First-principles data

Sc2Sb2S3Te3 (R-3m) was studied in HSE06+D3(BJ), where its density of states within about 0.2 eV of the Fermi energy equals 0.249 states/eV per atom.

Within r²SCAN+SOC, ZrPd2Au (I4/mmm) (at 10 GPa) is found to have a density of states within about 0.2 eV of the Fermi energy of 0.305 states/eV per atom and a Fermi velocity averaged over the Fermi surface of 6.132 10⁵ m/s.

Sr2TiNbO6 (I4/m) (+3% uniaxial strain along [110]) was studied in BLYP, where its density of states within about 0.2 eV of the Fermi energy equals 0.227 states/eV per atom.

Within DFT (LDA), CsAgAsCl6 (C2) (remark: doubtful: it includes the strain energy of another functional's geometry) is found to have an E_f of -1.00 eV per atom.

Within DFT-HSE06, chalcopyrite ZnSnSb2 (-0.75% biaxial strain in the (110) plane) is found to have a calculated energy gap of 0.52 eV. Measurements on unstrained ZnSnSb2 (chalcopyrite, I-42d) find a band gap of 0.4 eV.

Mg3ZnSi2O8 (P-3m1) was studied in DFT-HSE06 (remark: doubtful: it includes the strain energy of another functional's geometry), where its E_f equals -2.70 eV per atom.

NiCo5 (P2/m) was studied in DFT-r2SCAN, where its average distance from the Co site to its 12 nearest neighbors equals 2.474 Å.

ZrTiAg2Si4 (P4mm) was studied in DFT (LDA), where its V/N equals 15.5 Å3/atom.

NbRh7 (Fm-3m) was studied in DFT-PBEsol, where its E_f equals -0.25 eV per atom.

Within DFT-PBEsol, InAl2BAs4 (R3m) (remark: without LO-TO splitting) is found to have an ω_max(Γ) of 619 1/cm.

Ga4N3P (P3m1) was studied in MS1, where its E_f equals -0.26 eV per atom.

Mg2CdZnTe4 (Pmm2) was studied in evGW0@r²SCAN, where its calculated energy gap equals 2.91 eV.

Within DFT-r2SCAN, Ta2GeSi3 (Cm) (on the lattice of W2GeSi3) is found to have a density of states within about 0.2 eV of the Fermi energy of 0.248 states/eV per atom, an intraband plasma frequency ω_p (isotropic average) of 5.903 eV and a ρ × λ (directional average) of 12.78 10⁻¹⁶ Ω m².

In7Sn2 (P-31m) (+1.6% biaxial strain in the (11-20) plane, other dimensions held) was studied in OFR2 (remark: doubtful), where its density of states within about 0.2 eV of the Fermi energy equals 0.456 states/eV per atom.

Within DFT-PBEsol, ZnO (P63mc) (-0.5% biaxial strain in the (11-20) plane) is found to have a V/N of 11.7 Å3/atom.

Ga5P2As2Sb (R3m) (at 3 GPa) was studied in DFT-PBEsol, where its lowest zone-center optical phonon frequency (negative if imaginary) equals 35.94 1/cm.

LiInZrSe3 (P2_1/m) was studied in r²SCAN0, where its calculated lowest direct bandgap equals 1.813 eV.

Within HISS, Na2MgSnSe4 (I-4) (at 1 GPa) is found to have a calculated lowest direct bandgap of 3.054 eV.

Within DFT-HSE06, TiNiSi2 (P4/nmm) is found to have a density of states within about 0.2 eV of the Fermi energy of 0.409 states/eV per atom.

In3Al2P3N2 (R3m) was studied in PET-OMat-S+D3(BJ) (machine-learned potential) (remark: without LO-TO splitting), where its ω_max(Γ) equals 678 1/cm.

Within DFT-r2SCAN, LuZr3Al8 (P3m1) is found to have a V/N of 17.9 Å3/atom.

LaYTa2O8 (P2) was studied in DFT-r2SCAN, where its unit cell dimension a equals 5.213 Å, its unit-cell parameter b equals 5.603 Å, its cell length c equals 5.399 Å, its calculated density equals 7.608 g/cm3, its ⟨d_NN⟩ equals 1.989 Å and its lattice angle β of the conventional cell equals 96.59 deg.

HfCu4Al3 (P4/mmm) was studied in DFT-r2SCAN, where its V/N equals 13.9 Å3/atom.

LiNbO3-type ZnTiO3 (R3c) was studied in DFT-HSE06, where its E_f equals -2.51 eV per atom. When ZnTiO3 (R-3) is measured, the formation enthalpy is -309.1 kcal/mol (298 K).